Calculated properties

We ran DFT (r2SCAN) on Ga3YCa in Cmcm, #63 and found that its mean Bader basin volume (Ca) is 14.9 Å³, its mean Bader basin volume (Y) is 18.3 Å³ and its mean Bader basin volume (Ga) is 27.7 Å³. We ran r2SCAN+rVV10 on C12H16Cl4N2O6Pd in P-1, #2 and found that its mean Bader basin volume (N) is 12.8 Å³, its mean Bader basin volume (H) is 3.7 Å³, its mean Bader basin volume (Pd) is 17.4 Å³, its mean Bader basin volume (C) is 9.1 Å³, its mean Bader basin volume (O) is 17.5 Å³ and its mean Bader basin volume (Cl) is 30.3 Å³. When AlNi2Sc6 in Immm, #71 is calculated with DFT (r2SCAN), the mean Bader basin volume (Sc) is 15.2 Å³, the mean Bader basin volume (Ni) is 25.5 Å³ and the mean Bader basin volume (Al) is 36.5 Å³. When GaNaS3 in P2_1, #4 is calculated with DFT (r2SCAN), the mean Bader basin volume (Na) is 9.9 Å³, the mean Bader basin volume (Ga) is 13.5 Å³ and the mean Bader basin volume (S) is 30.7 Å³. We ran DFT (r2SCAN) on NiCrTi2 in Fm-3m, #225 and found that its mean Bader basin volume (Ti) is 10.3 Å³, its mean Bader basin volume (Cr) is 15.8 Å³ and its mean Bader basin volume (Ni) is 17.2 Å³. We ran DFT (r2SCAN) on niobium(IV) diphosphate in Pca2_1, #29 and found that its mean Bader basin volume (Nb) is 10.4 Å³, its mean Bader basin volume (P) is 2.8 Å³ and its mean Bader basin volume (O) is 17.3 Å³. We ran DFT (r2SCAN) on DyPtGa in Pnma and found that its mean Bader basin volume (Dy) is 16.0 Å³, its mean Bader basin volume (Pt) is 26.1 Å³ and its mean Bader basin volume (Ga) is 15.7 Å³. We ran DFT (r2SCAN) on NaPaGeO5 in C2/c and found that its mean Bader basin volume (Na) is 9.7 Å³, its mean Bader basin volume (Pa) is 15.7 Å³, its mean Bader basin volume (Ge) is 8.1 Å³ and its mean Bader basin volume (O) is 17.5 Å³. We ran r2SCAN+rVV10 on C14H18CuN4O14 in P-1 and found that its mean Bader basin volume (N) is 9.1 Å³, its mean Bader basin volume (H) is 3.9 Å³, its mean Bader basin volume (Cu) is 9.6 Å³, its mean Bader basin volume (C) is 8.8 Å³ and its mean Bader basin volume (O) is 16.2 Å³. When La4Ru2Ag in Cc is calculated with DFT (r2SCAN), the mean Bader basin volume (La) is 25.4 Å³, the mean Bader basin volume (Ru) is 30.1 Å³ and the mean Bader basin volume (Ag) is 30.9 Å³. When Ga2Cu4Sr3 in C2/m, #12 is calculated with DFT (r2SCAN), the mean Bader basin volume (Sr) is 21.2 Å³, the mean Bader basin volume (Cu) is 21.0 Å³ and the mean Bader basin volume (Ga) is 25.8 Å³. When Ti4PN3 in P63/mmc is calculated with DFT (r2SCAN), the mean Bader basin volume (Ti) is 8.2 Å³, the mean Bader basin volume (P) is 18.4 Å³ and the mean Bader basin volume (N) is 11.6 Å³. When NbHf2Ge2 in P4/mbm, #127 is calculated with DFT (r2SCAN), the mean Bader basin volume (Hf) is 15.0 Å³, the mean Bader basin volume (Nb) is 19.0 Å³ and the mean Bader basin volume (Ge) is 20.5 Å³. We ran DFT (r2SCAN) on CdPr in Pm-3m, #221 and found that its mean Bader basin volume (Pr) is 25.6 Å³ and its mean Bader basin volume (Cd) is 32.4 Å³. When NbAlBaO5 in C2/c, #15 is calculated with DFT (r2SCAN), the mean Bader basin volume (Ba) is 23.2 Å³, the mean Bader basin volume (Al) is 3.7 Å³, the mean Bader basin volume (Nb) is 8.9 Å³ and the mean Bader basin volume (O) is 15.4 Å³. When Co5Cr3 in Cmmm, #65 is calculated with DFT (r2SCAN), the mean Bader basin volume (Cr) is 10.7 Å³ and the mean Bader basin volume (Co) is 12.2 Å³. We ran DFT (r2SCAN) on InGd2 in P6_3/mmc, #194 and found that its mean Bader basin volume (Gd) is 23.4 Å³ and its mean Bader basin volume (In) is 39.8 Å³. We ran DFT (r2SCAN) on Rh6NbHf in P4/mmm, #123 and found that its mean Bader basin volume (Hf) is 11.6 Å³, its mean Bader basin volume (Nb) is 11.9 Å³ and its mean Bader basin volume (Rh) is 15.7 Å³. We ran DFT (r2SCAN) on AgCu2PtSc4 in R-3m, #166 and found that its mean Bader basin volume (Sc) is 11.3 Å³, its mean Bader basin volume (Pt) is 29.9 Å³, its mean Bader basin volume (Cu) is 21.1 Å³ and its mean Bader basin volume (Ag) is 26.0 Å³. We ran DFT (r2SCAN) on TiZrCSb in P-3m1, #164 and found that its mean Bader basin volume (Zr) is 13.6 Å³, its mean Bader basin volume (Ti) is 9.9 Å³, its mean Bader basin volume (C) is 14.8 Å³ and its mean Bader basin volume (Sb) is 27.4 Å³. We ran r2SCAN+rVV10 on Nb2RhTe6 in C2/m and found that its mean Bader basin volume (Rh) is 17.3 Å³, its mean Bader basin volume (Nb) is 15.7 Å³ and its mean Bader basin volume (Te) is 31.6 Å³. We ran DFT (r2SCAN) on BiDyBa2O6 in Fm-3m, #225 and found that its mean Bader basin volume (Ba) is 23.8 Å³, its mean Bader basin volume (Dy) is 12.7 Å³, its mean Bader basin volume (Bi) is 11.9 Å³ and its mean Bader basin volume (O) is 14.5 Å³. We ran DFT (r2SCAN) on CoBaP in Cmce, #64 and found that its mean Bader basin volume (Ba) is 26.9 Å³, its mean Bader basin volume (Co) is 16.2 Å³ and its mean Bader basin volume (P) is 24.4 Å³. When UTeCl9 in P-1, #2 is calculated with r2SCAN+rVV10, the mean Bader basin volume (U) is 17.3 Å³, the mean Bader basin volume (Te) is 18.8 Å³ and the mean Bader basin volume (Cl) is 31.5 Å³. When Cr3Cl5F in Cmmm, #65 is calculated with r2SCAN+U+rVV10, the mean Bader basin volume (Cr) is 12.0 Å³, the mean Bader basin volume (Cl) is 28.0 Å³ and the mean Bader basin volume (F) is 16.4 Å³. When BaCaYSbO6 in F-43m is calculated with DFT (r2SCAN), the mean Bader basin volume (Ba) is 22.3 Å³, the mean Bader basin volume (Ca) is 14.5 Å³, the mean Bader basin volume (Y) is 11.5 Å³, the mean Bader basin volume (Sb) is 8.5 Å³ and the mean Bader basin volume (O) is 14.7 Å³. When TaFe2Te3 in P2_1/m, #11 is calculated with r2SCAN+rVV10, the mean Bader basin volume (Fe) is 13.0 Å³, the mean Bader basin volume (Ta) is 15.4 Å³ and the mean Bader basin volume (Te) is 33.9 Å³. When InPtRhHf in F-43m, #216 is calculated with DFT (r2SCAN), the mean Bader basin volume (Hf) is 12.7 Å³, the mean Bader basin volume (Rh) is 19.1 Å³, the mean Bader basin volume (Pt) is 21.8 Å³ and the mean Bader basin volume (In) is 15.4 Å³. We ran DFT (r2SCAN) on Mn2VNb in Pmma, #51 and found that its mean Bader basin volume (Nb) is 15.6 Å³, its mean Bader basin volume (V) is 12.0 Å³ and its mean Bader basin volume (Mn) is 14.9 Å³. When CoVSrAs2 in I-4m2, #119 is calculated with DFT (r2SCAN), the mean Bader basin volume (Sr) is 19.4 Å³, the mean Bader basin volume (V) is 11.5 Å³, the mean Bader basin volume (Co) is 14.4 Å³ and the mean Bader basin volume (As) is 27.4 Å³. We ran r2SCAN+rVV10 on C13H14Cl2N2Zn in P2_1/m, #11 and found that its mean Bader basin volume (N) is 13.4 Å³, its mean Bader basin volume (H) is 6.6 Å³, its mean Bader basin volume (Zn) is 11.9 Å³, its mean Bader basin volume (C) is 9.9 Å³ and its mean Bader basin volume (Cl) is 33.7 Å³. When Mo2W5V4 in C2/m, #12 is calculated with DFT (r2SCAN), the mean Bader basin volume (V) is 10.7 Å³, the mean Bader basin volume (W) is 17.7 Å³ and the mean Bader basin volume (Mo) is 16.1 Å³.